TaWS4 [P-6m2], P substituting for S (next to 3 Ta), 1 in 16 / PET-MAD-S 1.6 (machine-learned potential) (remark: doubtful: it includes the strain energy of another functional's geometry) / substitutional energy 2.01 eV
monoclinic NbAsP [C2/m, no. 12], O_P defect, 1/12 substitution / MACE-MPA-0 (machine-learned potential) / substitutional energy -0.31 eV
FeSi-type CoSi, Sn_Si defect, 1/16 substitution / PET-MAD-S 1.6 (machine-learned potential) / substitutional energy 2.62 eV
trigonal Cu2CaSrSb2 [P-3m1, no. 164], Pt_Cu defect, 1/8 substitution / GGA-PBEsol (remark: doubtful: it includes the strain energy of another functional's geometry) / substitutional energy -0.75 eV
rhombohedral PdCo3GeSi3 [R3, no. 146], Zn_Ge defect, 1/4 substitution / r²SCAN / substitutional energy -0.84 eV
trigonal SnSi4C5 [P3m1, no. 156], N_C defect (site 4 of 5), 1/15 substitution / PBE+D3(BJ) (remark: doubtful: it includes the strain energy of another functional's geometry) / substitutional energy -0.45 eV
orthorhombic Al2Ta3Sc3N2 [Amm2, no. 38], Zn_Al defect (11-fold site), 1/6 substitution / SevenNet-l3i5 (machine-learned potential) / substitutional energy 0.38 eV
trigonal AlGaPAs [P3m1, no. 156], Si_Ga defect (next to 3 As and 1 P), 1/8 substitution / GGA-PBEsol / substitutional energy 1.21 eV
WMoSe2Te2 [P3m1], Cr substituting for W, 1 in 4 / PET-OMat-S (machine-learned potential) (remark: doubtful: it includes the strain energy of another functional's geometry) / substitutional energy 0.05 eV
Ba3TaTi2O9 [P2/m], Fe substituting for Ti, 1 in 4 / GGA-PBEsol (remark: doubtful) / substitutional energy 4.54 eV
Sn3GeO8 [Immm], Sb substituting for Sn (site 2 of 2), 1 in 6 / DFT-LDA / substitutional energy 1.61 eV
cubic MoTi [Pm-3m, no. 221], Zr_Ti defect, 1/16 substitution / r²SCAN / substitutional energy 0.34 eV
trigonal GaIn5N6 [P31m, no. 157], Mg_In defect (site 2 of 2), 1/15 substitution / WC (remark: doubtful: it includes the strain energy of another functional's geometry) / substitutional energy -0.25 eV
rhombohedral Zr3HfCN3 [R3m, no. 160], Sc_Zr defect (site 2 of 3), 1/12 substitution / SevenNet-l3i5 (machine-learned potential) / substitutional energy -0.13 eV
Sn2S3Se [Ima2], Sb substituting for Se, 1 in 4 / r²SCAN (remark: doubtful: it includes the strain energy of another functional's geometry) / substitutional energy 2.00 eV
BiSb3Se3Te3 [Cm], S substituting for Se (site 2 of 3), 1 in 9 / PBE+D3 (remark: doubtful: it includes the strain energy of another functional's geometry) / substitutional energy 0.04 eV